First-principles data

When Cs3RbTe (space group Pm-3m) is calculated with r2SCAN+rVV10, the modulus of elasticity in shear is 3 GPa and the Young's modulus is 7 GPa. We ran r2SCAN meta-GGA on Ta3NbSn (space group P4/nmm) and found that its modulus of elasticity in shear is 58 GPa and its Young's modulus is 155 GPa. When ordered Mg0.25Cd0.75Se (space group P-43m) is calculated with r2SCAN+rVV10, the modulus of elasticity in shear is 15 GPa and the Young's modulus is 41 GPa. When NaLaRuH6 (space group F-43m) is calculated with r2SCAN meta-GGA, the modulus of elasticity in shear is 36 GPa and the Young's modulus is 91 GPa. We ran r2SCAN meta-GGA on CoPt2 (space group R-3m) and found that its modulus of elasticity in shear is 81 GPa and its Young's modulus is 217 GPa. When KTaNbMoSi6N12 (space group P-6) is calculated with r2SCAN meta-GGA, the modulus of elasticity in shear is 59 GPa and the Young's modulus is 150 GPa. We ran r2SCAN+rVV10 on CsSc3Te4 (space group R-3m) and found that its modulus of elasticity in shear is 25 GPa and its Young's modulus is 63 GPa. We ran DFT-LDA on molybdenum tetraboride (space group R-3m) and found that its modulus of elasticity in shear is 223 GPa and its Young's modulus is 538 GPa. We ran r2SCAN meta-GGA on TaAsO5 (space group C2) and found that its modulus of elasticity in shear is 40 GPa and its Young's modulus is 90 GPa. We ran r2SCAN meta-GGA on Ni4Cu4Bi3Sb (space group Fm-3m) and found that its modulus of elasticity in shear is 38 GPa and its Young's modulus is 101 GPa. When CsInSe2 (space group C2/c) is calculated with r2SCAN+rVV10, the modulus of elasticity in shear is 10 GPa and the Young's modulus is 26 GPa. When PdGa2S4 (space group P2/c) is calculated with r2SCAN meta-GGA, the modulus of elasticity in shear is 18 GPa and the Young's modulus is 45 GPa.